We ran PET-OMat-S (machine-learned potential) on CsRbCa2P2 (P4mm) and found that its Hill shear modulus is 10.74 GPa, its modulus of elasticity (Hill average) is 27.73 GPa, its elastic stiffness coefficient c11 is 45.49 GPa, its elastic stiffness coefficient c12 is 8.66 GPa, its elastic stiffness coefficient c13 is 14.36 GPa and its elastic stiffness coefficient c33 is 33.33 GPa.

When MgCd4S2Te3 (R3m) is calculated with rSCAN (remark: doubtful: it includes the strain energy of another functional's geometry), the formation enthalpy is -0.72 eV atom⁻¹.

We ran HSE06 hybrid DFT on Ca2NiPtGa (Imm2) (at 6 GPa) and found that its mean atomic volume is 19.0 Å³ per atom.

When MnW5Si2 (P-4m2) is calculated with HSE06 hybrid DFT, the B0 is 295 GPa.

We ran r2SCAN meta-GGA on Sr2CdO3 (P-3m1) and found that its lowest zone-center optical phonon frequency (negative if imaginary) is 85.93 cm^-1, its average lattice thermal conductivity at room temperature is 5.064 W/(m K), its lattice thermal conductivity perpendicular to the c axis at room temperature is 5.478 W/(m K), its phonon thermal conductivity along the c-axis at room temperature is 4.238 W/(m K) and its average κL at room temperature (isotopically pure) is 5.098 W/(m K).

We ran DFT (PBEsol) on Fr2NbSeCl5 (I4mm) and found that its elastic stiffness coefficient c13 is 7.80 GPa, its elastic stiffness coefficient c33 is 14.96 GPa, its elastic stiffness coefficient c44 is 5.89 GPa, its Poisson's ratio (Voigt–Reuss–Hill average) is 0.290, its longitudinal sound velocity vl (polycrystalline) is 1.985 km s⁻¹ and its speed of sound (shear waves, polycrystal) is 1.079 km s⁻¹.

We ran HSE06 hybrid DFT on WV2TaC4 (Pmm2) and found that its formation enthalpy is -0.39 eV atom⁻¹.

When CaScCu2Pb2 (P-3m1) (+1.5% biaxial strain in the (0001) plane) is calculated with DFT (PBEsol) (remark: without LO-TO splitting), the highest phonon wavenumber at q = 0 (without LO–TO splitting) is 218 cm^-1.

When Mn6Zn2CN (Fm-3m) is calculated with mBEEF, the mean atomic volume is 12.6 Å³ per atom.

We ran r2SCAN meta-GGA on CsLiTeBrCl5 (P1) and found that its theoretical energy gap is 3.21 eV.

We ran DFT (PBEsol) on cesium hexafluoroosmate(V) (R-3) and found that its formation enthalpy is -2.19 eV atom⁻¹.

We ran DFT (PBEsol) on SrCa2Sb2 (P-3m1) and found that its mean atomic volume is 35.1 Å³ per atom.